Q: What does DFT (r2SCAN) give for Na2KP [Pmmn, #59] (+0.75% (001) biaxial strain)?
A: The E_strain is 0.329 meV per atom and the mean in-plane stress σ∥ (positive = tensile) is 0.248 GPa.

Task: estimate the DFT (r2SCAN) result for Cu4FeS4 [I-42m, #121] (uniaxial strain ε = +1% along [001]).
Answer: computed band gap 0.0 eV

Q: What does hybrid DFT (HSE06) give for Mg3BeS4 [I-42m, #121]?
A: The E_form is -1.4 eV/atom.

Q: What does DFT (PBEsol) give for Co2LuLaSi2 [Imma, #74] (uniaxial strain ε = -1.2% along [100]) (remark: without LO-TO splitting)?
A: The top zone-centre optical mode is 395 cm-1.

Q: What does DFT (PBEsol) give for discandium carbide [P-3m1, #164] (under biaxial strain of +1% in the (0001) plane, other dimensions fixed)?
A: The computed band gap is 0.0 eV.

Q: What does DFT (r2SCAN) give for ordered Ta0.25Nb0.75Pt [Fmm2, #42]?
A: The average DOS within approximately ±0.4 eV of the Fermi level is 0.773 states/eV per atom, the maximum zone-centre vibrational frequency of the computational cell is 230.4 cm-1 and the energy relative to the composition-weighted average of NbPt and TaPt in their Pmma forms is -2.350 meV per atom.

Q: What does hybrid DFT (HSE06) give for Ta3Pb [Cmmm] (remark: doubtful)?
A: The computed band gap is 0.0 eV.
Experimentally, Ta3Pb (Pm-3n) has a band gap of 0 eV (a metal, no gap).

Q: What does GFN1-xTB (tight binding) give for Ti6N [P-31m, #162] (under biaxial strain of +1.5% in the (0001) plane, other dimensions fixed)?
A: The lowest optical phonon frequency at Γ (imaginary shown as negative) is 162.6 cm-1.

Task: estimate the hybrid DFT (HSE06) result for NiCrV4 [P4/mmm, #123].
Answer: lowest optical phonon frequency at Γ (imaginary shown as negative) 75.14 cm-1

Task: estimate the optB88-vdW result for ordered Cd0.75Hg0.25S0.5Se0.5 [R3m, #160] (+1% (10-10) biaxial strain).
Answer: volume 29 Å³/atom

Q: What does hybrid DFT (HSE06) give for In2AuTi [P4/mmm, #123] (uniaxial strain ε = -1.2% along [001]) (remark: without LO-TO splitting)?
A: The top zone-centre optical mode is 233 cm-1.

Task: estimate the DFT (LDA) result for RhFe3 [Pm-3m, #221] (remark: not the ground state; doubtful).
Answer: E_form 0.0 eV/atom